Calculated properties

compound  symmetry  theory  remark  result
LiFeWO4Cl  P2_1/m  r2SCAN+U  -  atomic volume 16 Å3/atom
DyI3 (dysprosium iodide)  Cmcm  HSE  4f levels left out  calculated band gap 2.5 eV
Fe2S3  Cmc21  r²SCAN  -  largest site-resolved magnetic moment 3.33 μB; magnetisation μ0M 0.00 T; magnetic energy difference ΔE = E_other − EFM (lowest-energy other order) -568 meV per magnetic atom
KSb(PO4)2  C2/m  r²SCAN  -  mass per unit volume 3.43 g/cm³; atomisation energy per atom 4.91 eV atom⁻¹
Mg2Mn2AsBr5  P-3m1  r2SCAN+U+rVV10  -  mass per unit volume 4.17 g/cm³; decomposition energy ΔEd (compound minus competing phases) -47 meV per atom
Sm2Mg3Cd  R-3m  the free ion's multiplets  -  effective magnetic moment of the free f ion at 300 K 1.6 μB
FeOsCl8  Immm  r2SCAN with spin-orbit coupling in second variation  -  r2SCAN m_orb at the site with the largest local moment 0.039 μB
orthorhombic La2CoO4  Cmce  PBEsol+DMFT at 600 K, paramagnetic  -  maximum root-mean-square z component of the instantaneous local moment in DMFT 2.86 μB; maximum persistent local moment μ_loc (one Cartesian component, paramagnetic DMFT) 2.8 μB; paramagnetic DFT+DMFT gap 1.7 eV
MnCrI4  P2_12_12  r2SCAN+U+rVV10  -  net magnetic moment μ 0.0 μ_B/atom
RbMgAs  P63/mmc  r2SCAN+rVV10  -  atomic volume 31 Å3/atom
MgPtBr4  P-42c  HSE  -  enthalpy of formation -0.9 eV atom⁻¹
Na4NiPdP4  C2/m  HSE  -  calculated minimum direct energy gap 1.22 eV